Calculated properties

Calculations on HfTiN(100) surface (space group Pmn21) (4.7 Å thick film) with PBEsol yield a work function Φ of 3.54 eV.
Calculations on a neutral Si vacancy in SnSiO4 (space group Cmmm) (under +2% of biaxial strain in the (001) plane ({001} on the underlying tetragonal axes), 24-atom cell, from the pure elements) with SevenNet-l3i5 (machine-learned potential) yield a formation energy of 12.86 eV.
With PBE, we obtain for 2H-AuAlO2(10-10) surface (12.7 Å thick film) a theoretical minimum vertical band gap of 1.137 eV.
Calculations on the (001) surface plane of magnesia (MgO) (10.5 Å thick film) with PBE0@PBE yield an ionization potential of 6.89 eV. When MgO (Fm-3m) is measured, the ionisation energy is 9.1 eV (UPS).
Calculations on Sc substituting for In in InGa3Al2N6 (space group P-4m2) (1 in 4) with HSE06 yield a theoretical largest eigenvalue gap in the neighborhood of the Fermi level of 2.759 eV and a theoretical occupied-unoccupied gap of 2.759 eV.
With LAK, we obtain for Li2TaNbO6 (space group R3) a V/N of 10.9 Å³ per atom.
Calculations on Pt4Se4Te3S (space group P3m1) with vdW-DF2 (remark: doubtful: it includes the strain energy of another functional's geometry) yield an enthalpy of mixing ΔH_mix from the P3m1 end members PtSeTe and PtSeS of 2.880 meV/atom.
Calculations on a neutral native cobalt interstitial (Co(i)) in CoNi2Si6 (space group Immm) (36-atom supercell) with PBEsol yield a maximum atomic displacement in the host lattice of 2.655 Å.
Calculations on MgCd5SSe2Te3 (space group Cm) with PBE yield an effective mass of electrons of 0.08 m_0.
Calculations on CuAu-ordered Ga2PAs (space group P-4m2) with GFN1-xTB (tight binding) yield a shear modulus (VRH average) of 33.52 GPa, a modulus of elasticity (Hill average) of 85.38 GPa, an elastic constant C11 of 114.3 GPa, an elastic constant C12 of 28.74 GPa, an elastic constant C13 of 46.20 GPa and an elastic constant C33 of 95.02 GPa.
Calculations on a neutral Sb-on-Pd antisite (4-fold site) in LaPd2Sb2 (space group P4/nmm) (30-atom cell, from the pure elements) with r²SCAN (remark: doubtful: it includes the strain energy of another functional's geometry) yield a formation energy of 2.79 eV.
Calculations on MgZn4Te5(11-20) surface (space group R3m) (8.7 Å thick film) with WC yield an ionization potential of 5.38 eV.
With revPBE, we obtain for a neutral Hf-on-Ti antisite (site 2 of 2) in HfTi3O8 (space group Immm) (36-atom cell, from the pure elements) (remark: doubtful: it includes the strain energy of another functional's geometry) a formation energy of -1.02 eV.
Calculations on a neutral titanium monovacancy (V(Ti)) in TiMoPd2Si4 (space group P4/mmm) (relative to the pure elements, supercell of 32 atoms) with PBEsol yield a formation energy of 2.06 eV.
Calculations on Li2Bi2Se3S(100) surface (space group Imm2) (11.2 Å thick film) with PET-OMAD-S (machine-learned potential) yield a surface energy σ of 0.18 J m-2.
With r2SCAN+D3(BJ), we obtain for alpha-aluminium oxide(10-11) surface (9.9 Å thick film) an ionization potential of 7.39 eV.
Calculations on Cu2ZnGeSe4 (space group I-4) with MACE-MPA-0 (machine-learned potential) yield an elastic constant C44 of 32.82 GPa.
Calculations on Ti4PdPt3Sn3Si (space group R3m) with rSCAN yield a V/N of 18.9 Å³ per atom.
With r²SCAN, we obtain for hexagonal trisodium antimonide(0001) surface (9.5 Å thick film) a surface energy σ of 0.30 J m-2.
With MACE-MPA-0 (machine-learned potential), we obtain for In2Al3As2P3 (space group Cm) a V/N of 23.8 Å³ per atom.
With LDA, we obtain for a two-dimensional crystal of SnGeS2Se2 (space group Cm) (thickness 1 layer) a CBM depth below vacuum of 5.89 eV.
Calculations on rock salt barium monoselenide(110) surface (9.3 Å thick film) with PBEsol yield a surface energy σ of 0.64 J m-2.
With PBE, we obtain for phosphorus at the selenium position (P(Se)) in a sheet of hafnium(IV) selenide (HfSe2) (12.5% P-doped, at an in-plane biaxial strain of -0.8%) a work function Φ of 5.85 eV.
Calculations on a sheet of BiSbS3 with MACE-MPA-0 (machine-learned potential) yield a ΔHf of -0.30 eV atom⁻¹.